HSE predicts that a neutral copper vacancy (V_Cu) in monoclinic Cu2Pd5Hf (space group C2/m) (32-atom cell, from the pure elements) (remark: doubtful: it includes the strain energy of another functional's geometry) has a formation energy of 1.07 eV.
MS1 gives a neutral arsenic vacancy (V_As) in hexagonal Sc5As3 (space group P63/mcm) (32-atom cell, As-rich) (remark: doubtful: it includes the strain energy of another functional's geometry) a formation energy of 4.29 eV.
optB88-vdW predicts that a neutral H interstitial in Ba2In7Al (space group P-4m2) (40-atom cell, from the pure elements) (remark: doubtful: it includes the strain energy of another functional's geometry) has a formation energy of 0.27 eV.
r2SCAN+D3(BJ) gives a neutral indium-on-aluminum antisite (In_Al) in orthorhombic AlIn2P3 (space group C2221) (24-atom cell, from the pure elements) (remark: doubtful: it includes the strain energy of another functional's geometry) a formation energy of 0.76 eV.
PET-OMat-S (machine-learned potential) gives a neutral gallium-on-manganese antisite (Ga_Mn) in tetragonal Ga2PtCo2IrMn2 (space group P-4m2) (32-atom cell, from the pure elements) a formation energy of -0.13 eV.
HSE gives neutral fluorine at an interstitial site (F_i) in monoclinic AuAgSr2O4 (space group C2/m) (24-atom cell, from the pure elements) (remark: doubtful: it includes the strain energy of another functional's geometry) a formation energy of -0.53 eV.
r2SCAN+SOC predicts that a neutral magnesium vacancy (V_Mg) (14-fold site) in tetragonal PdMg2 (space group I41/amd) (48-atom cell, Mg-rich) (remark: doubtful: it includes the strain energy of another functional's geometry) has a formation energy of 1.74 eV.
GGA-PBEsol gives a neutral palladium vacancy (V_Pd) (site 3 of 5) in tetragonal In3AuPd12 (space group P4/mmm) (32-atom cell, from the pure elements) a formation energy of 1.25 eV.
HSE gives a neutral zirconium vacancy (V_Zr) in cubic GaNi4Zr (space group F-43m) (24-atom cell, from the pure elements) (remark: doubtful: it includes the strain energy of another functional's geometry) a formation energy of 3.12 eV.
GGA-PBEsol predicts that a neutral magnesium-on-rhodium antisite (Mg_Rh) in tetragonal Co2RhMgC (space group P4/mmm) (30-atom cell, from the pure elements) has a formation energy of 0.94 eV.
GGA-PBEsol predicts that a neutral phosphorus vacancy (V_P) (site 2 of 3) in monoclinic Al3Ga3P5As (space group P2) (24-atom cell, from the pure elements) has a formation energy of 3.54 eV.
GGA-PBEsol predicts that a neutral K vacancy in Rb3KAg2P2 (space group Pm) (32-atom cell, from the pure elements) has a formation energy of 1.28 eV.
r²SCAN predicts that a neutral copper-on-silicon antisite (Cu_Si) (next to 6 Cu, 2 Hf and 1 Ti) in monoclinic Cu4TiHf2Si4 (space group C2/m) (33-atom cell, from the pure elements) has a formation energy of 0.78 eV.
HSE predicts that a neutral selenium vacancy (V_Se) (site 1 of 2) in tetragonal ZnY4Se3 (space group I4/mmm) (32-atom cell, from the pure elements) (remark: doubtful: it includes the strain energy of another functional's geometry) has a formation energy of 4.53 eV.
r²SCAN gives a neutral yttrium vacancy (V_Y) (site 2 of 3) in monoclinic diyttrium triselenide (space group C2/m) (30-atom cell, Se-rich) a formation energy of 3.38 eV.
optB88-vdW predicts that a neutral strontium-on-calcium antisite (Sr_Ca) (next to 2 Ba and 6 Sr) in rhombohedral Ca3Sr2Ba2 (space group R-3m) (28-atom cell, from the pure elements) (remark: doubtful: it includes the strain energy of another functional's geometry) has a formation energy of -0.05 eV.